{"formula": "gas-phase dissociative ionization e⁻ + BF3(PMe3) → BF3 + PMe3⁺ + 2 e⁻", "xc": "r²SCAN-D4//ωB97X-D3(BJ)", "remark": "not checked against measurements", "0 K thermochemical threshold energy [eV]": 8.28}
{"formula": "the gas-phase dissociative electron attachment e⁻ + Ir(NH2) → Ir⁻ + NH2", "xc": "PBE0-D3(BJ)//ωB97X-D3(BJ)", "remark": "not checked against measurements", "0 K thermochemical threshold energy [eV]": 1.63}
{"formula": "gas-phase DEA pathway from B(CF3)Cl2 to the fragment anion CF3⁻ and its neutral counterpart BCl2", "xc": "PBE0-D3(BJ)//ωB97X-D3(BJ)", "remark": "not checked against measurements", "0 K thermochemical threshold energy [eV]": 2.58}
{"formula": "the gas-phase ion-pair formation e⁻ + InF2I → InF2⁺ + I⁻ + e⁻", "xc": "CCSD(T)//ωB97X-D3(BJ)", "remark": "not checked against measurements", "0 K thermochemical threshold energy [eV]": 8.66}
{"formula": "Cl⁻ production by DEA to gas-phase TiHCl2 with TiHCl as the neutral fragment", "xc": "r²SCAN-D4//ωB97X-D3(BJ)", "remark": "not checked against measurements", "0 K thermochemical threshold energy [eV]": 1.23}
{"formula": "gas-phase DEA pathway from Ge(OH)2 to the fragment anion OH⁻ and its neutral counterpart Ge(OH)", "xc": "PBE0-D3(BJ)//ωB97X-D3(BJ)", "remark": "not checked against measurements", "0 K thermochemical threshold energy [eV]": 2.83}
{"formula": "fragmentation of a free NbS molecule into the Nb⁻ anion and atomic sulfur upon electron capture", "xc": "CCSD(T)//ωB97X-D3(BJ)", "remark": "not checked against measurements; some of this molecule's thresholds have a large triples correction; an atom's spin-orbit lowering may be too small", "0 K thermochemical threshold energy [eV]": 4.63}
{"formula": "gas-phase dissociative ionization e⁻ + Si(vinyl)Cl2 → SiCl2 + C2H3⁺ + 2 e⁻", "xc": "PBE0-D3(BJ)//ωB97X-D3(BJ)", "remark": "not checked against measurements", "0 K thermochemical threshold energy [eV]": 11.20}
{"formula": "the gas-phase dissociative ionization e⁻ + GaEtCl → GaEt + Cl⁺ + 2 e⁻", "xc": "ωB97M-V//ωB97X-D3(BJ)", "remark": "not checked against measurements", "0 K thermochemical threshold energy [eV]": 15.98}
{"formula": "dissociative electron capture by BeF to give Be + F⁻ in the gas phase", "xc": "r²SCAN-D4//ωB97X-D3(BJ)", "remark": "not checked against measurements", "0 K thermochemical threshold energy [eV]": 2.82}
{"formula": "the gas-phase dissociative ionization e⁻ + Ga(PH3) → Ga + PH3⁺ + 2 e⁻", "xc": "r²SCAN-D4//ωB97X-D3(BJ)", "remark": "not checked against measurements", "0 K thermochemical threshold energy [eV]": 10.05}
{"formula": "gas-phase dissociative ionization e⁻ + Si(O)Me2 → Si(O)Me + CH3⁺ + 2 e⁻", "xc": "B2GP-PLYP-D3(BJ)//ωB97X-D3(BJ)", "remark": "not checked against measurements", "0 K thermochemical threshold energy [eV]": 13.32}
{"formula": "the gas-phase dissociative ionization e⁻ + Ge(OH)(acac) → Ge(OH)⁺ + acac + 2 e⁻", "case": "acac: acetylacetonato", "xc": "B2GP-PLYP-D3(BJ)//ωB97X-D3(BJ)", "remark": "not checked against measurements", "0 K thermochemical threshold energy [eV]": 11.02}
{"formula": "gas-phase dissociative electron attachment e⁻ + MoCl2(PMe3)2 → MoCl(PMe3)2 + Cl⁻", "xc": "PBE0-D3(BJ)//ωB97X-D3(BJ)", "remark": "not checked against measurements; a ground state's spin is unsure", "0 K thermochemical threshold energy [eV]": 1.09}
{"formula": "gas-phase dissociative electron attachment e⁻ + InCl2(NMe2) → InCl(NMe2)⁻ + Cl", "xc": "PBE0-D3(BJ)//ωB97X-D3(BJ)", "remark": "not checked against measurements", "0 K thermochemical threshold energy [eV]": 1.20}
{"formula": "dissociative electron ionisation of an isolated AlI molecule (products: Al, I⁺, 2 e⁻)", "xc": "r²SCAN-D4//ωB97X-D3(BJ)", "remark": "not checked against measurements", "0 K thermochemical threshold energy [eV]": 14.04}
{"formula": "gas-phase electron-impact dissociative ionization SiCl2(NH2)2 + e⁻ → Cl⁺ + SiCl(NH2)2 + 2e⁻", "xc": "PBE0-D3(BJ)//ωB97X-D3(BJ)", "remark": "not checked against measurements", "0 K thermochemical threshold energy [eV]": 17.80}
{"formula": "gas-phase dissociative electron attachment e⁻ + 2-C5F8 → CF3CF2CCCF2⁻ + F", "case": "parent molecule: octafluoro-2-pentyne", "xc": "PBE0-D3(BJ)//ωB97X-D3(BJ)", "remark": "not checked against measurements", "0 K thermochemical threshold energy [eV]": 2.44}
{"formula": "dipolar dissociation (DD) channel e⁻ + CH3CF=CH2 → H⁻ + [CH3CFCH]⁺ + e⁻ (gas phase)", "case": "parent molecule: 2-fluoropropene", "xc": "r²SCAN-D4//ωB97X-D3(BJ)", "remark": "not checked against measurements", "0 K thermochemical threshold energy [eV]": 13.10}
{"formula": "the gas-phase dissociative electron attachment e⁻ + MoOF3 → MoF3⁻ + O", "xc": "r²SCAN-D4//ωB97X-D3(BJ)", "remark": "not checked against measurements; a ground state's spin is unsure", "0 K thermochemical threshold energy [eV]": 5.09}
{"formula": "O⁻ production by DEA to gas-phase SbO2 with SbO as the neutral fragment", "xc": "CCSD(T)//ωB97X-D3(BJ)", "remark": "not checked against measurements", "0 K thermochemical threshold energy [eV]": 1.59}
{"formula": "SnH2⁻ + F dissociation channel of electron attachment to an isolated SnH2F molecule", "xc": "r²SCAN-D4//ωB97X-D3(BJ)", "remark": "not checked against measurements", "0 K thermochemical threshold energy [eV]": 2.72}
{"formula": "LuH2⁻ + H dissociation channel of electron attachment to an isolated LuH3 molecule", "xc": "CCSD(T)//ωB97X-D3(BJ)", "remark": "not checked against measurements", "0 K thermochemical threshold energy [eV]": 1.94}
{"formula": "the gas-phase dissociative ionization e⁻ + CoCl(CO)2 → Co(CO)2 + Cl⁺ + 2 e⁻", "xc": "r²SCAN-D4//ωB97X-D3(BJ)", "remark": "not checked against measurements; the double hybrid and the other functionals disagree", "0 K thermochemical threshold energy [eV]": 16.92}
{"formula": "gas-phase dissociative ionization e⁻ + SeMe(NCO) → SeMe⁺ + NCO + 2 e⁻", "xc": "ωB97M-V//ωB97X-D3(BJ)", "remark": "not checked against measurements", "0 K thermochemical threshold energy [eV]": 11.40}
{"formula": "F⁻ production by DEA to gas-phase CHFBr with CHBr as the neutral fragment", "xc": "CCSD(T)//ωB97X-D3(BJ)", "remark": "not checked against measurements; a ground state's spin is unsure; spin-contaminated", "0 K thermochemical threshold energy [eV]": 1.42}
{"formula": "H⁻ production by DEA to gas-phase AlH3(CO) with AlH2(CO) as the neutral fragment", "xc": "PBE0-D3(BJ)//ωB97X-D3(BJ)", "remark": "not checked against measurements", "0 K thermochemical threshold energy [eV]": 2.34}
{"formula": "dissociative electron capture by gaseous RhCl(CO)2 to form the RhCl(CO)⁻ anion and neutral CO", "xc": "ωB97M-V//ωB97X-D3(BJ)", "remark": "not checked against measurements", "0 K thermochemical threshold energy [eV]": -1.09}
{"formula": "the gas-phase dissociative electron attachment e⁻ + InEt2Cl → InEtCl + C2H5⁻", "xc": "B2GP-PLYP-D3(BJ)//ωB97X-D3(BJ)", "remark": "not checked against measurements", "0 K thermochemical threshold energy [eV]": 2.66}
{"formula": "MoO2⁻ + H dissociation channel of electron attachment to an isolated MoO2H molecule", "xc": "PBE0-D3(BJ)//ωB97X-D3(BJ)", "remark": "not checked against measurements", "0 K thermochemical threshold energy [eV]": 0.86}
{"formula": "the gas-phase dissociative ionization e⁻ + ZrOI → ZrO + I⁺ + 2 e⁻", "xc": "B2GP-PLYP-D3(BJ)//ωB97X-D3(BJ)", "remark": "not checked against measurements; includes a large, rough spin-orbit shift; a ground state's spin is unsure", "0 K thermochemical threshold energy [eV]": 13.78}
{"formula": "GaCl⁺ + OH⁻ channel in the electron-impact ion-pair dissociation of gas-phase GaCl(OH)", "xc": "PBE0-D3(BJ)//ωB97X-D3(BJ)", "remark": "not checked against measurements", "0 K thermochemical threshold energy [eV]": 10.28}